Relaxed structures from a DFT study of Al on Ge's site next to a vacancy of O in GeO2 (P3121)

They can include metastable forms and reference structures, such as a clean host or a free molecule. Learned potentials proposed many of the starting structures, and made any amorphous part.

A periodic cell (AlGe41O83, charge +1), relaxed in r2SCAN:
125
Lattice="-2.4937 4.3191 -11.3492 12.4683 -4.3191 0 -9.9746 -8.6383 0" pbc="T T T"
Ge -3.691 -6.291 -11.291
Ge -3.621 2.389 -11.289
O -9.236 -4.701 -10.901
O 0.767 -4.658 -10.86
O -1.742 -0.373 -10.85
O 3.184 -0.408 -10.913
O -6.712 -0.314 -10.85
O -4.42 -4.78 -10.809
O 8.258 -0.368 -10.79
O -1.328 -3.03 -10.051
O 1.226 -7.268 -10.003
O 3.741 -2.952 -9.95
O -6.284 -2.882 -9.986
O -3.784 -7.32 -9.884
O -3.682 1.36 -9.874
O 1.229 1.367 -9.939
Ge 2.158 -0.089 -9.565
Ge -0.27 -4.308 -9.494
Ge -10.195 -4.234 -9.516
Ge -5.379 -4.263 -9.447
Ge 4.782 -4.258 -9.445
Ge -2.661 0.023 -9.42
Ge 7.268 0.034 -9.401
O -1.25 -5.651 -8.994
O -6.626 -5.44 -9.023
O 1.155 -1.381 -9.006
O -1.215 3.073 -8.966
O 3.732 -5.559 -8.946
O -3.706 -1.274 -8.918
O 6.278 -1.315 -8.914
O -9.154 -3.88 -8.152
O 3.053 0.509 -8.156
O -4.34 -3.919 -8.092
O 0.716 -3.934 -8.09
O 5.797 -3.908 -8.066
O -1.517 0.415 -8.128
O -1.767 -8.173 -7.995
Ge -7.28 -6.472 -7.822
Ge 3.912 -6.649 -7.597
Ge -3.632 -2.404 -7.582
Ge 1.374 -2.407 -7.591
Ge -0.984 1.994 -7.632
Ge -1.074 -6.63 -7.545
Ge 6.449 -2.377 -7.539
O 0.612 -6.932 -7.128
O -9.18 -6.628 -7.133
O -6.917 -2.615 -7.091
O -1.969 -2.641 -7.109
O 3.041 -2.58 -7.114
O 8.11 -2.622 -7.053
O 3.077 -6.069 -6.175
O -6.953 -5.973 -6.18
O -1.772 -5.872 -6.186
O 10.683 -1.827 -6.169
O -4.437 -1.727 -6.188
O 0.528 -1.722 -6.223
O 5.555 -1.726 -6.179
Ge 1.412 -6.287 -5.721
Ge 6.383 -6.295 -5.684
Ge -1.124 -1.986 -5.729
Ge 3.896 -1.967 -5.708
Ge 8.996 -2.018 -5.669
Ge -8.534 -6.158 -5.429
O 0.871 -4.718 -5.16
O 5.75 -4.749 -5.185
O -1.702 -0.45 -5.158
O 3.226 -0.439 -5.191
O -1.558 -9.117 -5.124
O 3.214 -8.981 -5.024
O -3.953 -4.646 -4.877
Al -2.77 -5.888 -4.805
O -1.263 -3.071 -4.358
O -8.799 -7.412 -4.286
O -3.506 -7.344 -4.265
O 1.145 -7.309 -4.317
O -6.268 -3.059 -4.331
O 8.768 -3.081 -4.304
O 3.721 -3.036 -4.334
Ge -2.641 -8.739 -3.794
Ge 4.74 -4.354 -3.818
Ge 9.773 -4.393 -3.767
Ge -0.187 -4.326 -3.845
Ge 2.257 -0.08 -3.79
Ge 2.134 -8.588 -3.684
Ge -5.189 -4.302 -3.746
O -1.371 -5.647 -3.427
O 3.699 -5.656 -3.3
O -6.28 -5.63 -3.336
O -3.711 -1.397 -3.272
O 1.216 -1.382 -3.288
O 6.281 -1.398 -3.307
O 1.14 -9.941 -3.242
O -6.745 -8.25 -2.421
O -1.642 -8.322 -2.385
O 0.657 -3.959 -2.373
O 5.714 -3.974 -2.415
O 10.731 -3.944 -2.373
O 3.127 -8.196 -2.311
O -4.388 -3.892 -2.228
Ge 1.292 -11.007 -1.852
Ge -6.135 -6.682 -1.946
Ge -1.166 -6.724 -1.938
Ge 3.842 -6.664 -1.879
Ge 1.317 -2.412 -1.876
Ge 6.354 -2.437 -1.905
Ge -3.631 -2.379 -1.826
O 0.508 -6.793 -1.482
O 2.962 -11.191 -1.391
O 5.483 -6.959 -1.38
O -4.487 -6.887 -1.415
O 2.963 -2.679 -1.369
O 7.976 -2.685 -1.325
O -1.992 -2.636 -1.288
O -6.974 -6.014 -0.565
O -2.007 -5.979 -0.612
O 5.468 -1.737 -0.567
O 0.442 -10.332 -0.482
O 2.999 -5.96 -0.517
O 7.988 -5.933 -0.504
O 0.507 -1.7 -0.51
Ge -3.654 -6.185 -0.052
Ge 3.846 -10.525 -0.042
Ge 6.354 -6.275 -0.03
Ge 1.345 -6.236 -0.039
Ge 3.827 -1.939 -0.047

A periodic cell (AlGe41O83, net moment 1 μB), relaxed in r2SCAN:
125
Lattice="-2.4937 4.3191 -11.3492 12.4683 -4.3191 0 -9.9746 -8.6383 0" pbc="T T T"
Ge -3.575 -6.275 -11.322
Ge -1.128 -1.953 -11.34
Ge 3.89 -1.964 -11.338
Ge -3.526 2.367 -11.346
O -9.265 -4.801 -10.921
O 0.753 -4.741 -10.853
O 8.132 -0.454 -10.859
O -4.187 -4.726 -10.808
O -6.7 -0.409 -10.828
O -1.758 -0.411 -10.835
O 3.265 -0.418 -10.83
O 1.254 -7.364 -10.006
O -3.787 -7.347 -9.958
O -6.258 -3.035 -9.987
O -1.275 -3.026 -9.964
O 3.724 -3.029 -9.959
O 1.264 1.31 -9.952
O -3.786 1.296 -9.945
Ge -10.188 -4.365 -9.507
Ge -5.224 -4.334 -9.456
Ge -0.248 -4.346 -9.476
Ge 4.75 -4.346 -9.462
Ge -2.758 -0.021 -9.454
Ge 7.187 -0.048 -9.45
Ge 2.272 -0.013 -9.448
O -1.275 -5.658 -8.962
O 3.713 -5.658 -8.973
O -6.254 -5.644 -8.952
O -3.78 -1.337 -8.951
O -1.268 2.974 -9.003
O 1.256 -1.335 -8.94
O 6.123 -1.307 -8.864
O -1.773 -8.279 -8.086
O -9.19 -3.963 -8.128
O 5.722 -3.956 -8.06
O 0.767 -3.948 -8.108
O -1.757 0.382 -8.074
O 3.255 0.385 -8.055
O -4.268 -3.922 -8.048
Ge -6.117 -6.693 -7.562
Ge -1.144 -6.735 -7.589
Ge 3.852 -6.724 -7.596
Ge -3.635 -2.376 -7.553
Ge 1.35 -2.404 -7.564
Ge -1.143 1.938 -7.592
Ge 6.32 -2.412 -7.523
O 0.505 -7.036 -7.104
O -6.971 -2.618 -7.061
O 0.505 1.721 -7.07
O -4.474 -6.927 -7.037
O 2.978 -2.668 -6.964
O -1.992 -2.618 -7.037
O 7.975 -2.625 -7.036
O 0.504 -10.338 -6.22
O -1.971 -6.056 -6.205
O 2.987 -6.073 -6.224
O -6.975 -6.009 -6.2
O -4.491 -1.668 -6.196
O 0.505 -1.725 -6.198
O 5.486 -1.858 -6.076
Ge 1.327 -6.311 -5.744
Ge -8.628 -6.237 -5.699
Ge -3.618 -6.249 -5.673
Ge 6.332 -6.246 -5.696
Ge -1.135 -1.967 -5.656
Ge 8.842 -1.947 -5.675
Ge 3.812 -1.924 -5.634
O 0.616 -4.78 -5.345
O -1.766 -9.042 -5.171
O 3.213 -9.012 -5.191
O -4.226 -4.691 -5.173
O 5.651 -4.702 -5.2
O -1.741 -0.409 -5.161
O 3.322 -0.336 -5.168
O -8.764 -7.29 -4.31
O -3.764 -7.304 -4.285
O 1.212 -7.302 -4.302
O 6.224 -7.272 -4.287
O -1.262 -3.035 -4.287
O 8.716 -3.004 -4.289
O 3.61 -3.015 -4.15
Ge -2.737 -8.616 -3.778
Ge 2.24 -8.613 -3.793
Ge -0.207 -4.36 -3.841
Ge -5.206 -4.267 -3.786
Ge 9.751 -4.309 -3.773
Ge 2.266 0.065 -3.798
Ge 4.803 -4.335 -3.732
O 1.219 -9.921 -3.262
O -6.25 -5.563 -3.277
O -1.278 -5.611 -3.259
O 1.43 -1.354 -3.342
O 3.728 -5.586 -3.205
O 8.726 -5.612 -3.242
O 6.207 -1.283 -3.247
Al 2.207 -2.786 -2.786
O 1.023 -4.026 -2.693
O -6.686 -8.166 -2.44
O -1.728 -8.229 -2.406
O 3.259 -8.224 -2.425
O -4.219 -3.892 -2.398
O 5.855 -3.897 -2.429
O 10.761 -3.9 -2.408
Ge 1.393 -10.993 -1.89
Ge -1.102 -6.683 -1.895
Ge 3.87 -6.701 -1.853
Ge -6.075 -6.635 -1.908
Ge -3.561 -2.364 -1.868
Ge 6.42 -2.336 -1.866
O 3.049 -11.244 -1.403
O -4.428 -6.889 -1.401
O 0.545 -6.938 -1.384
O 5.527 -6.928 -1.374
O 3.181 -2.758 -1.391
O -1.922 -2.649 -1.365
O 8.075 -2.577 -1.391
O -4.385 -10.351 -0.465
O 0.571 -10.363 -0.479
O 3.029 -6.06 -0.469
O -6.925 -6.004 -0.513
O -1.932 -6.048 -0.491
O 8.031 -6.045 -0.489
Ge 3.896 -10.594 -0.016
Ge -3.586 -6.271 0
Ge 3.911 -2.014 -0.04

A periodic cell (AlGe41O83, charge -1), relaxed in r2SCAN:
125
Lattice="-2.4937 4.3191 -11.3492 12.4683 -4.3191 0 -9.9746 -8.6383 0" pbc="T T T"
Ge -3.655 -6.258 -11.347
Ge -1.113 -1.96 -11.34
Ge 3.861 -1.945 -11.348
Ge -3.618 2.355 -11.343
Ge 1.191 2.673 -11.153
O 0.774 -4.757 -10.836
O -4.204 -4.696 -10.799
O -6.706 -0.394 -10.827
O -1.746 -0.421 -10.829
O 3.279 -0.395 -10.835
O 8.202 -0.425 -10.844
O 1.384 -7.486 -10.167
O -3.769 -7.324 -9.961
O -6.275 -3.019 -9.989
O -1.25 -3.032 -9.967
O 3.712 -3.022 -9.979
O -3.777 1.283 -9.97
O 1.187 1.294 -9.97
Al -10.167 -4.458 -9.501
Ge -0.216 -4.344 -9.465
Ge 4.742 -4.325 -9.455
Ge 2.232 0.029 -9.492
Ge 7.224 -0.005 -9.461
Ge -5.239 -4.313 -9.445
Ge -2.739 -0.016 -9.445
O -1.25 -5.654 -8.961
O 3.716 -5.631 -8.961
O -3.773 -1.338 -8.961
O 1.251 -1.336 -8.984
O -6.248 -5.635 -8.941
O 6.186 -1.303 -8.937
O -1.27 2.953 -8.932
O -9.098 -3.98 -8.216
O -1.757 -8.25 -8.075
O 0.757 -3.926 -8.073
O 5.726 -3.908 -8.068
O 3.242 0.388 -8.091
O -4.267 -3.906 -8.048
O -1.787 0.348 -8.03
Ge 3.88 -6.776 -7.635
Ge -6.123 -6.708 -7.569
Ge -1.116 -6.711 -7.576
Ge -3.631 -2.362 -7.551
Ge 1.38 -2.369 -7.59
Ge 6.338 -2.362 -7.555
Ge -1.146 1.92 -7.577
O 0.533 -6.941 -7.075
O -6.926 -2.559 -7.086
O 7.986 -2.604 -7.05
O -4.474 -6.94 -7.042
O -1.986 -2.624 -7.037
O 3.02 -2.602 -7.048
O 0.488 1.629 -7.017
O 0.512 -10.388 -6.167
O 3.045 -6.107 -6.234
O -6.978 -6.04 -6.198
O -1.962 -6.045 -6.197
O -4.465 -1.67 -6.178
O 0.527 -1.71 -6.21
O 5.5 -1.704 -6.167
Ge -8.626 -6.291 -5.688
Ge -3.61 -6.271 -5.68
Ge 1.401 -6.284 -5.706
Ge 6.343 -6.222 -5.686
Ge -1.112 -1.957 -5.677
Ge 8.84 -1.965 -5.663
Ge 3.848 -1.935 -5.661
O 3.223 -9.058 -5.187
O -4.199 -4.703 -5.188
O 0.798 -4.732 -5.179
O -1.78 -9.071 -5.134
O 5.747 -4.684 -5.122
O -1.73 -0.418 -5.146
O 3.244 -0.386 -5.141
O -8.749 -7.314 -4.273
O -3.754 -7.311 -4.282
O 1.227 -7.326 -4.31
O -6.256 -2.995 -4.321
O -1.226 -3.025 -4.298
O 3.685 -3.002 -4.286
O 8.678 -3.041 -4.294
Ge -2.769 -8.652 -3.751
Ge 2.245 -8.644 -3.8
Ge -5.215 -4.297 -3.826
Ge -0.179 -4.321 -3.785
Ge 9.724 -4.333 -3.782
Ge 2.244 0.01 -3.758
Ge 4.738 -4.282 -3.747
O -6.228 -5.633 -3.353
O 1.185 -9.926 -3.278
O 8.711 -5.655 -3.273
O -1.225 -5.621 -3.274
O 3.72 -5.621 -3.281
O 1.22 -1.303 -3.26
O 6.133 -1.266 -3.205
O -6.748 -8.199 -2.371
O -1.745 -8.23 -2.395
O 3.253 -8.233 -2.429
O -4.249 -3.926 -2.415
O 0.815 -3.916 -2.407
O 10.701 -3.906 -2.397
O 5.676 -3.857 -2.344
Ge 1.353 -10.994 -1.901
Ge -1.11 -6.688 -1.895
Ge 3.867 -6.689 -1.905
Ge -6.094 -6.64 -1.935
Ge -3.615 -2.39 -1.885
Ge 1.421 -2.363 -1.868
Ge 6.204 -2.288 -1.766
O 3.013 -11.188 -1.442
O -4.455 -6.901 -1.397
O 0.533 -6.94 -1.372
O 5.518 -6.914 -1.394
O -1.971 -2.635 -1.374
O 7.888 -2.555 -1.335
O 3.04 -2.485 -1.298
O -6.948 -5.94 -0.59
O 0.486 -10.357 -0.525
O -1.962 -6.022 -0.52
O 3.024 -6.047 -0.515
O 8.01 -6.049 -0.507
O 0.505 -1.706 -0.523
O -4.573 -10.226 -0.403
Ge 3.896 -10.616 -0.034
Ge -3.61 -6.258 -0.006
